La₃B₂N₄ (100) surface (Immm) by r2SCAN+rVV10 => surface energy 1.46 J/m^2
hexagonal β-copper(I) thiocyanate by r2SCAN (remark: no self-trapped carrier was found) => STH binding energy 0.00 eV
Zr₃P (100) surface (P4₂/n) by r2SCAN => E_vac − E_F 3.34 eV
Zr₃Co₄Ge₄ (Immm) by r2SCAN => atomic volume 15.0 Å³/atom
HfNb₃C₄ (Pm3̄m), F at an interstitial site by r2SCAN => M_tot(host cell + one F atom) − M_tot(host cell) 0.00 Bohr magnetons
Zr5CN4 (R-3m) by r2SCAN => modulus of elasticity in shear 165 GPa, Young's modulus (Y) 408 GPa
NdCr₂Ge₂N (P4/mmm) by r2SCAN => compression modulus 122 GPa
MgInF₅ (C2/c) by r2SCAN => adsorption energy of CO calculated with this run's functional -0.346 eV, CO bond distance in the adsorbed state 1.122 Å
Co₇Pt (Fm3̄m) by PBEsol => density 11.32 g/cm3, energy relative to competing phases 51 meV atom⁻¹, total DOS at the Fermi energy 1.24 per eV per atom
La₄TcSi₅O₁₈ (P1) by r2SCAN => formation enthalpy -3.12 eV/atom
Pd₇Te₃ (001) surface (C2/m) by r2SCAN (remark: perhaps lowered by a distortion) => surface energy 0.44 J/m^2
Hf₇N (32̄1̄2) surface (R3̄) by r2SCAN => surface energy 1.72 J/m^2
BaAu₂Ga₂ (113) surface (Pnma) by r2SCAN (remark: perhaps lowered by a distortion) => surface energy 0.67 J/m^2
K2NiAs2 (Cmcm) by r2SCAN => formation enthalpy -0.54 eV/atom
Zn₂HfO₄ (C2/m) by r2SCANh => calculated bandgap 4.25 eV
N₆SO₂ (201) surface (C2/c) by r2SCAN+rVV10 => surface energy 0.13 J/m^2
GeSeS (P2₁/c) by HSE06 => calculated minimum direct energy gap 3.07 eV, calculated E_g (with SOC) 2.83 eV
Er₂FeIr₃ (P6₃/mmc) by r2SCAN => density 15.59 g/cm3, energy relative to competing phases 26 meV atom⁻¹, total DOS at the Fermi energy 0.58 per eV per atom
Ti3PtN (Cmcm) by r2SCAN => density 8.57 g/cm3, energy relative to competing phases 39 meV atom⁻¹, E_coh 6.22 eV/atom, total DOS at the Fermi energy 0.65 per eV per atom
Al12Si (Im-3) by r2SCAN => density 2.71 g/cm3, energy relative to competing phases 128 meV atom⁻¹, E_coh 3.55 eV/atom, total DOS at the Fermi energy 0.41 per eV per atom
Zr₂GaSi (100) surface (Amm2) by r2SCAN => surface energy 1.94 J/m^2
Ni₃PtSi₄ (Pm) by r2SCAN => density 7.89 g/cm3, energy relative to competing phases 8 meV atom⁻¹, E_coh 5.31 eV/atom, total DOS at the Fermi energy 0.26 per eV per atom
LiSi2N3 (Cmc21) by evGW0 from r2SCAN => minimum vertical QP gap in eigenvalue-only self-consistent GW with fixed W (evGW0) 8.09 eV
RhCuAl₂ (110) surface (Cmme) by RPA, on RPBE's structures => ΔE_ads of CO at the RPA level -1.17 eV